Computed values

At the DFT-r2SCAN level, Rb3Sn4 (No. 217) shows a largest local moment of 0.09 μB, a magnetisation μ0M of 0.03 T, a magnitude of the spin polarization at the Fermi level of 91 % and a ferromagnetic stabilization energy relative to the lowest competing magnetic order of 8 meV per magnetic atom.
According to r2SCAN+rVV10, TlSbSeS (No. 2) has a shear modulus of 10 GPa and an elastic modulus of 26 GPa.
At the DFT-r2SCAN level, a (1 1 0) slab of zinc blende CdSe (No. 216) shows a γ_surf of 0.4 J/m2.
At the DFT-r2SCAN level, a (0 0 1) slab of Y2ZnS4 (No. 62) shows a γ_surf of 0.7 J/m2.
At the DFT-r2SCAN level, TiAl2Si (I4/mmm) shows an atomic volume of 15 Å^3/atom.
At the DFT-HSE06 level, Zn3Te2Se (Cc) shows a ΔEf of -0.7 eV per atom.
At the r2SCAN+rVV10 level, half-Heusler HfCoBi (F-43m) shows a ΔEf of -0.3 eV per atom.
At the derived from HSE06, and from the study of self-trapping (r2SCAN, with the carrier's self-interaction removed), with any spin-orbit correction level, Ca3V2O8 (No. 12) shows a computed energy gap, corrected for any spin-orbit coupling, minus the depth of the self-trapped electron state below the CBM of 3.08 eV.
According to r2SCAN+rVV10, Sr2F5 (No. 166) has a calculated density of 4.33 g/cm3, an energy relative to competing phases of 68 meV per atom and an E_coh per atom of 4.81 eV per atom.
At the py-sc-fermi, on r2SCAN's energies with HSE06's band edges level, inverse spinel Zn2SnO4 (Imma) shows an EF − EV at room temperature of 1.03 eV, a log10 of the free hole concentration in cm⁻³ at room temperature of 3.2 and a log₁₀(incorporated acceptor concentration/cm⁻³) of 19.2.
At the r2SCAN+rVV10 level, a (0 0 1) slab of TlSbP2Se6 (No. 4) shows a γ_surf of 0.3 J/m2.
At the DFT-r2SCAN level, a (0001) slab of Dy3Mn2Co7 (No. 166) shows a workfunction of 2.8 eV.
At the DFT-r2SCAN level, CrPd16Si15 (No. 8) shows a shear modulus of 58 GPa and an elastic modulus of 155 GPa.
At the r2SCAN+rVV10 level, inverse perovskite Ba3SiO shows a shear modulus of 23 GPa and an elastic modulus of 59 GPa.
At the DFT-r2SCAN level, the (221) surface of ScNi3 (Pm-3m) shows a workfunction of 3.9 eV.
According to r2SCAN+D4, HfIrTe4 (No. 31) has an atomic volume of 28 Å^3/atom.
According to DFT-r2SCAN, La2Re2Si2C (No. 12) has a magnetic moment per atom of 0.0 μB per atom.
According to DFT-r2SCAN, a (10-10) slab of La3CuGeS7 (No. 173) (remark: on (10−10), next to La and S) has a dissociation barrier of adsorbed H2 (r2SCAN) of 0.73 eV, a dissociative adsorption barrier of gas-phase H2 (r2SCAN) of 0.592 eV, a r2SCAN dissociative adsorption energy of H2 (adjacent fragments) of 0.54 eV and a transition-state energy ETS for dissociative adsorption of H2 (r²SCAN) of 0.59 eV.
According to an optimally tuned hybrid (PBE-based, with a spin-orbit correction), alpha-BiNbO4 has a computed difference between the minimum direct gap and the fundamental gap with the optimally tuned hybrid functional of 0.14 eV.
At the DFT-PBEsol level, Ba3Sn5 (No. 63) shows a magnetic moment per atom of 0.0 μB per atom.
According to the study of adsorption in HSE06+D4 (starting from r2SCAN's structures), a (0 1 0) slab of LuYO2(O2) (No. 8) has a F* adsorption energy ΔE_ads (hybrid DFT, HSE06+D4) of -0.19 eV.
At the DFT-HSE06 level, Pb7Ni8TiI8O48 (No. 1) (remark: the magnetic order is undecided) shows a magnetic moment per atom of 0.0 μB per atom.
At the DFT-r2SCAN level, a (0001) slab of hexagonal close-packed Y shows a γ_surf of 1.0 J/m2.
At the r2SCAN+rVV10 level, Ba2Pd12Bi7 (P-3) shows a computed energy gap of 0.0 eV.
According to r2SCAN+rVV10, the (100) surface of SrSiF6 (Fm-3m) (remark: about 0.9 eV less on a face of like energy) has a depth of the valence band maximum below the vacuum level in semilocal DFT of 9.57 eV and a depth of the conduction band minimum below the vacuum level in semilocal DFT of 1.72 eV.
At the DFT-PBEsol level, A15 Mo3Sn (No. 223) shows an atomic volume of 16 Å^3/atom.
According to r2SCAN+U+rVV10, EuMoO4 (I41/a) has a largest local moment of 6.45 μB, a magnetisation μ0M of 1.01 T, a magnitude of the spin polarization at the Fermi level of 100 % and a ferromagnetic stabilization energy relative to the lowest competing magnetic order of 11 meV per magnetic atom.
According to r2SCAN+rVV10, Y2GaTe (No. 194) has a shear modulus of 31 GPa and an elastic modulus of 79 GPa.
According to r2SCANh, SrCd15Be8O24 (No. 1) has an atomic volume of 12 Å^3/atom.
According to DFT-r2SCAN, Ti4GaN2 (No. 63) has an atomic volume of 12 Å^3/atom.
According to DFT-r2SCAN, a (2 0 1) slab of Ba3PdAs2 (No. 62) (remark: may be polar) has a γ_surf of 0.6 J/m2.
At the DFT-r2SCAN level, Al2CS (P-4m2) shows a magnetic moment per atom of 0.0 μB per atom.